First-principles data

| formula | space group | case | functional | result |
|---|---|---|---|---|
| mercury gold oxide (HgAu2O2) | P4_12_12 | - | r2SCAN+rVV10 | shear modulus 16 GPa; Young's modulus 46 GPa |
| FLi3Te | Pm-3m | - | DD-r2SCANH with spin-orbit coupling | computed band gap 4.48 eV |
| Ti2TcSi6 | C222 | - | r2SCAN | formation energy -0.51 eV per atom |
| K3MnH5 | I4/mcm | - | r2SCAN+rVV10 | formation energy -0.25 eV per atom |
| scandium ruthenium silicide (ScRu2Si2) | Pbcm | no spin | r2SCAN | density 6.91 g/cm³; cohesive energy 6.04 eV/atom; states at Fermi level 0.65 per eV per atom |
| lithium nickel oxide (LiNi3O4) | Pm-3m | - | r2SCAN | density 6.06 g/cm³; energy above competing phases 68 meV/atom; cohesive energy 4.65 eV/atom; states at Fermi level 0.28 per eV per atom |
| rubidium barium telluride (Rb2Ba2Te3) | I2_13 | - | an optimally tuned hybrid (PBE-based, with a spin-orbit correction) | computed excess of the least direct gap over the band gap, by the optimally tuned hybrid 0.00 eV |
| strontium lead oxide (SrPbO2) | Cc | - | r2SCAN+rVV10 | magnetic moment 0.00 μB per atom |